DD-PBE0 on HSE06 geometries run on monoclinic ZrO2 (space group P21/c), Zr-site vacancy, charge -3, spin 1/2, about C1 symmetry, nucleus: Zr with 7 O at 2.04 to 2.29 Å, 2.06 Å from the atom with the most spin (remark: this charge is never the stable one; the isotropic part is numerically unsure by about 3 MHz; the isotropic part lacks core polarization) finished: ⁹¹Zr isotropic hyperfine coupling constant = 10.7 MHz
DD-PBE0 on HSE06 geometries run on monoclinic HfZrO4 (space group Pc), O self-interstitial, polar orthorhombic phase, Hf and Zr in alternate (001) planes, charge -1, spin 1/2, about C1 symmetry, nucleus: Zr with 8 O at 2.07 to 2.51 Å, 2.11 Å from the atom with the most spin (remark: this charge is never the stable one; the isotropic part is numerically unsure by about 3 MHz; the isotropic part lacks core polarization) finished: ⁹¹Zr isotropic hyperfine coupling constant = 14.6 MHz